Simulation summary

formula  space group  system  theory  atomic volume [Å³/atom]
Cu$_{4}$Si  I4/m  under uniaxial strain of +2.25% in the [001] direction  HISS  12.0